First-principles data

| crystal | system | method | remark | result |
|---|---|---|---|---|
| amorphous SiO$_{2}$ with 4.1×10¹⁴ OH/cm² | full inhibitor layer of CF3C2H4SH (bound by CF3C2H4SH + OH* → C3H4SF3* + H2O), 3.4 molecules per nm² in a 1.45 nm² surface cell | r2SCAN+rVV10 | one patch of a glass that a learned potential made; the full layer is unfavourable at 200 °C and 100 Pa; the slab has a lower form; this layer may not form | diameter of the widest opening once the most weakly held molecule is removed 3.1 Å; fraction of the surface covered by the molecules' van der Waals spheres 0.90; diameter of the widest opening 1.9 Å; mean height of the molecules' top atoms above the surface 3.6 Å |
| bare Ru(0001) | full inhibitor layer of butyltrihydroxysilane (bound by Si(nBu)(OH)3 → SiC4H11O3* + ½ H2), 1.57 nm² cell, 5.1 molecules per nm² | r2SCAN+rVV10 | - | diameter of the widest opening once the most weakly held molecule is removed 1.7 Å |
| amorphous Al$_{2}$O$_{3}$ with 7.2×10¹⁴ OH/cm² | full inhibitor layer of trichloro(propyl)silane (bound by Si(nPr)Cl3 + H* → SiC3H7Cl2* + HCl), 2.7 molecules per nm² in a 1.11 nm² surface cell | r2SCAN+rVV10 | one patch of a glass that a learned potential made; the slab has a lower form | diameter of the widest opening once the most weakly held molecule is removed 4.7 Å; fraction of the surface covered by the molecules' van der Waals spheres 0.85; diameter of the widest opening 3.2 Å; mean height of the molecules' top atoms above the surface 5.5 Å |
| bare Mo(110) | full inhibitor layer of 1-hexyne (bound by BuCCH → C6H9* + ½ H2), 1.54 nm² cell, 5.9 molecules per nm² | r2SCAN+rVV10 | - | diameter of the widest opening once the most weakly held molecule is removed 0.6 Å; fraction of the surface covered by the molecules' van der Waals spheres 0.99; diameter of the widest opening 0.6 Å; mean height of the molecules' top atoms above the surface 7.6 Å |